Calculated properties

r2SCAN gives Zn₂Hf₇O₁₆ [R-3, no. 148] a formation energy per atom of -3.45 eV atom⁻¹.